First-principles data

DFT (r2SCAN) run on W2Pd2AgAu (Imma, no. 74) finished: crystal density = 15.34 g/cm^3, mean nearest-neighbor separation = 2.742 Å, unit-cell parameter a = 3.925 Å, b = 3.926 Å, unit-cell parameter c = 24.88 Å, mean distance between the palladium site and the 12 closest atoms = 2.803 Å